Computed values

| crystal | symmetry | functional | bulk modulus [GPa] |
|---|---|---|---|
| Mn₅Fe₂Ni₃ | Cmmm, no. 65 | SevenNet-0 (machine-learned potential) | 133 |